Computed values

At the r2SCAN+rVV10 level, ethanol adsorbed on bare (110) face of tungsten (1.13 nm² cell) shows a shortest adsorbate–surface O–W distance (O of the adsorbate, W of the surface) of 2.19 angstrom and an adsorbate net charge from Bader analysis of 0.00 e.